Calculated properties

Formula, System, Method, Remark, E_vac − E_CBM [eV]
GeScSbTe4, freestanding sheet, PBE, doubtful, 4.99
indium gallium selenide (In2GaSe3), "freestanding sheet, -0.5% uniaxial strain along a shortest lattice vector", WC, -, 3.99